First-principles data

* Co6 Cr1 Ga5 [P3̄m1, No. 164]: r2SCAN maximum local magnetic moment 2.07 μ_B, μ_0M 0.00 T, modulus of the electron spin polarization P(E_F) 0.00 %, ferromagnetic stabilization energy relative to the lowest competing magnetic order -5 meV per magnetic atom
* Bi1 Gd1 Na1 [I4/mmm, No. 139]: r²SCAN+rVV10 (remark: the magnetic order is undecided) maximum local magnetic moment 7.50 μ_B, μ_0M 0.94 T, modulus of the electron spin polarization P(E_F) 63 %, ferromagnetic stabilization energy relative to the lowest competing magnetic order -1 meV per magnetic atom
* AgCd3Cl8 [C2/m]: r²SCAN+rVV10 maximum local magnetic moment 0.38 μ_B, μ_0M 0.00 T, ferromagnetic stabilization energy relative to the lowest competing magnetic order -9 meV per magnetic atom
* La1 O6 Ru1 Sr1 Zn1 [F4̄3m, No. 216]: r2SCAN maximum local magnetic moment 1.55 μ_B, μ_0M 0.00 T, ferromagnetic stabilization energy relative to the lowest competing magnetic order -40 meV per magnetic atom
* Co2 Lu2 Zn1 [Cmmm, No. 65]: r2SCAN maximum local magnetic moment 1.41 μ_B, μ_0M 0.00 T, modulus of the electron spin polarization P(E_F) 0.00 %, ferromagnetic stabilization energy relative to the lowest competing magnetic order -31 meV per magnetic atom
* Ti4AgC3 [P63/mmc]: r2SCAN (remark: the magnetic order is undecided) maximum local magnetic moment 0.05 μ_B, μ_0M 0.03 T, modulus of the electron spin polarization P(E_F) 15 %, ferromagnetic stabilization energy relative to the lowest competing magnetic order 1 meV per magnetic atom
* O4 Sr2 V1 [I4/mmm, No. 139]: r²SCANh maximum local magnetic moment 0.76 μ_B, μ_0M 0.00 T, ferromagnetic stabilization energy relative to the lowest competing magnetic order -35 meV per magnetic atom
* ScTiAs [P4/nmm]: r2SCAN (remark: the magnetic order is undecided) maximum local magnetic moment 0.41 μ_B, μ_0M 0.00 T, modulus of the electron spin polarization P(E_F) 0.00 %, ferromagnetic stabilization energy relative to the lowest competing magnetic order -2 meV per magnetic atom